Task: estimate the r²SCAN result for Mg2Co5P3 (Cmc21, No. 36).
Answer: ΔHf -0.40 eV/atom

Q: What does r2SCAN+U give for K3Pu(PO4)2 (P21/m, No. 11)?
A: The ΔHf is -2.84 eV/atom.

Task: estimate the r²SCAN result for Pd3Pt3In2 (Pmmm, No. 47).
Answer: ΔHf -0.46 eV/atom

Task: estimate the r²SCAN result for BaCeV2O8 (P-3m1, No. 164).
Answer: ΔHf -3.03 eV/atom

Task: estimate the r²SCAN result for Na5YW4O16 (I41/a).
Answer: ΔHf -2.53 eV/atom

Q: What does r²SCAN give for PdSbAs2 (C2/m)?
A: The ΔHf is -0.17 eV/atom.

Q: What does r²SCAN give for Ti3Si (I4/mmm, No. 139)?
A: The ΔHf is -0.44 eV/atom.

Task: estimate the r2SCAN+U result for AgCuO2 (P63/mmc, No. 194).
Answer: ΔHf -0.50 eV/atom

Task: estimate the r2SCAN+rVV10 result for La7Br12Cl (R-3).
Answer: ΔHf -2.03 eV/atom

Q: What does r2SCAN+rVV10 give for Nb3SIBr3Cl3 (P3m1)?
A: The ΔHf is -1.34 eV/atom.

Task: estimate the r²SCAN result for SrCu2In3 (Cmcm).
Answer: ΔHf -0.27 eV/atom

Task: estimate the r²SCAN result for CeTcSi (Pnma, No. 62).
Answer: ΔHf -0.65 eV/atom